First-principles data

At the GW (G₀W₀@r²SCAN) level, TeS (space group No. 1) shows a computed least direct gap of 1.80 eV, a quasiparticle weight at valence top of 0.74, a quasiparticle weight at conduction bottom of 0.76, a computed band gap with spin-orbit coupling of 1.37 eV and a computed least direct gap with spin-orbit coupling of 1.72 eV.
At the r²SCAN+U level, vanadium(IV) oxide sulfate (space group No. 2) shows a nearest neighbours (S–O) of 1.45 Å and a nearest neighbours (V–O) of 1.63 Å.